formula & space group & case & theory & remark & result \\
\hline
ordered GaSe$_{0.5}$S$_{0.5}$ & R3m, No. 160 & under uniaxial strain of +1% in the [1$\bar{1}$00] direction & rVV10 & - & energy relative to the unstrained structure 0.627 meV atom⁻¹; uniaxial stress (tension positive) 0.834 GPa \\
InAlS3 & Cmc21 & - & r2SCAN+D3(BJ) & without LO-TO splitting & ω$_{max}$(Γ) 486 1/cm \\